DFT results

- 6-layer stack of BN in Ab Ca Ab Ca Ab Bc stacking, site order: bottom to top, uppercase = anion: r2SCAN+rVV10 lattice constant (fixed at the lone layer's) 2.498 Å, electrostatic potential step (vacuum above minus below) 123.9 mV, out-of-plane 2D polarization (positive upward) 1.097 pC/m
- a bilayer of H-WSTe (S-W-Te from the bottom) sliding from AbA BcB to AbA CaC stacking, sites lettered from the bottom, anions in capitals: DFT-LDA (remark: not checked against measurements) lattice constant (fixed at the lone layer's) 3.300 Å
- antiparallel bilayer of MoGe2N4 sliding from AbBcBbA BaAcAaB to AbBcBbA CbBaBbC stacking, site order: bottom to top, uppercase = anion: rev-vdW-DF2 (remark: not checked against measurements) lattice constant (fixed at the lone layer's) 3.010 Å, peak interlayer shear stress (out of AbBcBbA BaAcAaB stacking) 1080 MPa
- bilayer of GaSe-type Ga2SSe (Se-Ga-Ga-S from the bottom) on GaS sliding from AbbA BaaB to AbbA CbbC stacking, anion positions in capital letters, lowest plane first, strained to remove the lattice mismatch: r2SCAN+rVV10 (remark: not checked against measurements) lattice constant 3.618 Å, biaxial strain of the GaS layer 1.18 %, biaxial strain of the GaSe-type Ga2SSe (Se-Ga-Ga-S from the bottom) layer -1.25 %, magnitude of the electrostatic potential step across a lone GaSe-type Ga2SSe layer on this lattice 0.214 V, change in the electrostatic potential step (vacuum above minus below) -2.2 mV, switchable 2D polarization (half the magnitude of the change in the vertical dipole per area) 0.010 pC/m
- 0°-aligned MgCl$_2$-on-ZrS$_2$ heterobilayer shifting laterally from AbC AbC to AbC BcA registry, anion positions in capital letters, lowest plane first, strained to remove the lattice mismatch: DFT-LDA (remark: not checked against measurements) lattice constant 3.590 Å, change in the electrostatic potential step (vacuum above minus below) -64.7 mV, switchable 2D polarization (half the magnitude of the change in the vertical dipole per area) 0.287 pC/m, sliding barrier (out of AbC AbC stacking) 17.25 meV per unit cell, sliding barrier per area (out of AbC AbC stacking) 1.545 meV/Å², sliding barrier (out of AbC BcA stacking) 4.52 meV per unit cell